DFT results

## association complex formed by TaH3Br2 and BH3 in the gas phase before they exchange ligands to yield TaH4Br and BH2Br, singlet
ωB97M-V//ωB97X-D3(BJ) results
remark: not checked against measurements
enthalpy at 298 K relative to the separated reactants: -196.7 kJ/mol

## the reaction N2H4* → 2 NH2* on Mo(321) precovered with 12.6 NH per nm², 1.11 nm² cell
RPBE//rev-vdW-DF2 results
remark: the barrier may be too high, as the path starts above the reactants' lowest state
activation barrier from the adsorbed reactant: 0.58 eV
reverse activation barrier from the separately adsorbed products: 4.42 eV
energy of the transition state less that on the clean surface, both relative to the gas: 1.34 eV

## Ir(111), with a quarter layer of O in fcc hollows (2×2), Cl atom (bonded to Mo, and to Ir of the surface; Cl-Mo 2.64 Å, Cl-surface Ir 2.43 Å) of intact adsorbed MoOCl4, coverage 0.98 per nm²
r2SCAN on r2SCAN+rVV10 geometries results
remark: at best metastable, as a reacted form is lower
Bader charge of Cl (ground state): -0.45 e
Bader charge of Cl (with the core hole, counting its charge): 0.02 e
adsorbate's gain of Bader electrons with the core hole (which overstates the charge transfer): 0.68

## amorphous Ga2O3, Ga atom (bonded to 4 O; 3.25 Å from the defect) at an O vacancy (charge +2; the missing O was bonded to 3 Ga; nearest metals Ga at 1.6 Å, Ga at 2.5 Å, Ga at 2.7 Å, Ga at 3.2 Å and Ga at 3.3 Å)
HSE06 on r2SCAN geometries results
remark: such values missed their lab check; a learned potential made the glass
quadrupole coupling C_Q of ⁷¹Ga: 11.8 MHz

## a-InGaZnO (In:Ga:Zn = 3:2:1), O atom (bonded to 1 In, 1 Ga and 1 Zn; 3.46 Å from the defect) at an O vacancy (charge +2; the missing O was bonded to 1 In, 2 Ga and 1 Zn; nearest metals In at 2.3 Å, Ga at 2.3 Å, Ga at 2.4 Å, Zn at 2.9 Å and Ga at 3.0 Å)
LAK on r2SCAN geometries results
remark: such values missed their lab check; a learned potential made the glass; the sign means little, as η is near 1
quadrupole coupling C_Q of ¹⁷O: 3.94 MHz

## Zn2SnO4 (P4122), Co on Sn's site
r²SCAN results
remark: this charge state isn't settled
Bader charge of the Co atom (defect charge +3): 1.55 e

## extra oxygen atom in an interstitial position near the Al2O3/SiC(0001) boundary (4H polytype), 0.4 Å into the amorphous Al2O3 from interface 2, the C face, (000-1), of 4H-SiC against Al2O3, bonded to 3 Si at charge +2, bonded to 2 Al + 1 C at charge -2
HSE06 results
remark: one site in one model; shallow levels aren't counted; includes a wider rearrangement of the stack; the defect moves or rebonds away from this site; its depth differs with its charge
stable charge with the Fermi level at the VBM of 4H-SiC: 2 e
stable charge with the Fermi level at the CBM of 4H-SiC: -2 e

## GaN(10-10) fully covered with Ga–NH2 and N–H groups (one adsorbate per top-layer Ga or N), band of the Si-N stretch of NH bonded to Ga and Si (mixed with the skeletal bend at Si bonded to three C and N; one mode per cell) at the reacting site after the step N-H* + SiMe3(NMe2) → N-SiMe3* + HNMe2, 1.0 nm² cell
GGA-PBEsol results
remark: not checked against measurements; another conformer than in r2SCAN+rVV10; the product may have lower forms
infrared intensity (per cell, field normal to the surface): 110 km/mol

## amorphous Ga-Zn-O with Ga:Zn = 1:5, metal with a share of the trapped electrons at an O vacancy (charge 0)
r²SCAN results
remark: such values missed their lab check; a learned potential made the glass
size of the quadrupole coupling C_Q of ⁷¹Ga (mean over 17 sites where that is Ga): 17.6 MHz
size of the quadrupole coupling C_Q of ⁷¹Ga (lowest of 17 sites where that is Ga): 9.1 MHz
size of the quadrupole coupling C_Q of ⁷¹Ga (highest of 17 sites where that is Ga): 29.9 MHz
scatter (1σ) of the size of the quadrupole coupling C_Q of ⁷¹Ga (over 17 sites where that is Ga): 5.5 MHz

## niobium (Im-3m), point defect Sc_Nb
r²SCAN results
Bader charge of Sc: 1.30 e
magnetic moment of Sc: 0 μB
relaxation volume: 4.0 Å³
shortest Sc-Nb distance: 2.94 Å

## V at the coincidence interface of Mo(110) with O-terminated α-quartz SiO2(0001), one solute atom per 1.19 nm², matched at 17:6 surface cells, rotated by 4.7°, SiO2 strained by -0.9% and -4.3%
RPBE results
remark: not checked against measurements; an idealized interface, with no sites tried inside the SiO2; the partner has distorted
segregation energy from a substitutional site in bulk Mo (negative if bound) (most stable site): -0.51 eV

## hydroxylated wurtzite ZnO(0001), with 5.6 bridging OH per nm², reaction O-ZnCl* + H2O → O-Zn(OH)* + HCl (co-reactant's ligand exchange; following O-H* + ZnCl2 → O-ZnCl* + HCl; the grafted Zn is bonded to one O and one OH of the surface), 1.08 nm² cell
r2SCAN+rVV10 results
remark: other bonds change too; the polar slab has an unscreened field; the reference surface relaxed to a lower form; the surface rearranged as it relaxed
highest occupied level of the slab (after the step, with any gaseous product gone, relative to vacuum): -5.40 eV
lowest unoccupied level of the slab (after the step, with any gaseous product gone, relative to vacuum): -3.86 eV
change in the cell's outward dipole (after the step, with any gaseous product gone, from the surface before the step): 0.27 e Å